Simulation summary

We ran HSE06+SOC on n-type carriers in monoclinic NaSH (sodium hydrogen sulfide) [P2₁/m, #11] and found that its S (300 K, doping 1e+18 cm⁻³) is -363 μV K⁻¹, its S (300 K, doping 1e+19 cm⁻³) is -176 μV K⁻¹ and its S (300 K, doping 1e+20 cm⁻³) is -51 μV K⁻¹.

We ran r2SCAN+SOC on free holes in triclinic Ag₂BaSSe₃Ti [P1, #1] (remark: The undoped crystal's own electrons and holes change the coefficient by 10 μV/K or more up to 10¹⁸ per cm³ at 900 K, and the second set's often at heavier doping and lower temperature too. Those values hang on the gap, and on giving electrons and holes the same relaxation time. r2SCAN usually makes a gap too narrow. HSE06 gives these bands a gap of 1.33 eV) and found that its S (300 K, doping 1e+18 cm⁻³) is 400 μV K⁻¹, its S (300 K, doping 1e+19 cm⁻³) is 210 μV K⁻¹ and its S (300 K, doping 1e+20 cm⁻³) is 68 μV K⁻¹.

We ran r2SCAN+SOC on n-type carriers in irarsite (AsIrS) [P2₁3, #198] and found that its S (300 K, doping 1e+18 cm⁻³) is -433 μV K⁻¹, its S (300 K, doping 1e+19 cm⁻³) is -240 μV K⁻¹, its S (300 K, doping 1e+20 cm⁻³) is -89 μV K⁻¹ and its S (300 K, doping 1e+21 cm⁻³) is -75 μV K⁻¹.

When electrons in PrTeCl [P4/nmm] is calculated with DFT-HSE06, the S (300 K, doping 1e+18 cm⁻³) is -373 μV K⁻¹, the S (300 K, doping 1e+19 cm⁻³) is -185 μV K⁻¹ and the S (300 K, doping 1e+20 cm⁻³) is -54 μV K⁻¹.